Simulation summary

We ran GGA-PBEsol on the band of the Si-H stretch of SiH bonded to three Si (3 modes per cell) at the reacting site before the step N-H* + HfCl4 → N-HfCl3* + HCl on NH₂/H-terminated Si(100)-(2×1) (one of each per dimer, all NH₂ on the same side of the dimer row) (A_cell = 1.2 nm²) (remark: not checked against measurements; rough, from few k-points) and found that its sum of the two in-plane components of the infrared intensity per cell is 110 km/mol.
We ran GGA-PBEsol on the band of the symmetric N-H stretch of weakly hydrogen-bonded NH2 bonded to Si (7 modes per cell) at the reacting site before the step N-H* + MoCl5 → N-MoCl4* + HCl on β-Si3N4(0001) with 6.0 NH2 and 6.0 NH per nm² (1.5 nm² cell) (remark: not checked against measurements; rough, from few k-points) and found that its sum of the two in-plane components of the infrared intensity per cell is 1700 km/mol.
We ran GGA-PBEsol on the band of the Si-O stretch of OH bonded to Si (mixed with the motion of the slab's own bonds; the higher in wavenumber of 2 such; one mode per cell) at the reacting site before the step O-H* + Si2Cl6 → O-Si(SiCl3)Cl2* + HCl (SiCl3 = trichlorosilyl) on amorphous SiO₂ surface with 4.1 OH groups per nm² (A_cell = 1.5 nm²) (remark: not checked against measurements; one small patch, and a learned potential made the glass) and found that its IR intensity per cell with the field normal to the surface is 52 km/mol.
When the band of the antisymmetric C-H stretch of CH3 bonded to N (the higher in wavenumber of 2 such; 2 modes per cell) at the reacting site after the step N-H* + Hf(NEtMe)4 → N-Hf(NEtMe)3* + HNEtMe on saturated AlN(101̄0) with one Al–NH₂ bond per topmost Al and one N–H bond per topmost N (A_cell = 0.9 nm²) is calculated with rev-vdW-DF2 (remark: not checked against measurements; the product may have lower forms), the IR intensity per cell with the field normal to the surface is 2.1 km/mol.
When the band of the twist of SiH2 bonded to Ge and Si (mixed with the rock of SiH3 bonded to Si; wag of SiH2 bonded to Ge and Si; one mode per cell) at the reacting site after the step Si2H6(g) → Si2H5* + H* (at neighbouring atoms of two dimers in one row (bare Ge and bare Ge)) on (2×1) reconstruction of clean Ge(001) (A_cell = 2.6 nm²) is calculated with GGA-PBEsol (remark: not checked against measurements; the product may have lower forms), the IR intensity per cell with the field normal to the surface is 0.9 km/mol.